DFT results

pristine Mo(110), surface Mo atom (bonded to 10 Mo, and to I of the adsorbate; level with the adsorbate-free surface's top heavy atom; one of 8 alike) beside reacted TiI4 (split into I3Ti (on Mo) and I (on Mo)), coverage 0.89 per nm² | RPBE ΔSCF on r2SCAN+rVV10 geometries (remark: its lab check passed, but had no case like this; other products may be lower) | Mo 3d5/2 core-level binding energy (CLBE, Fermi-level reference, aligned to one measured peak): 227.68 eV | XPS chemical shift of Mo 3d5/2 from the substrate component: -0.22 eV